Simulation summary

Calculations on Co6InGa3Al2 (Cm) with MS0 (remark: doubtful: it includes the strain energy of another functional's geometry) yield a formation energy of -0.3 eV/atom.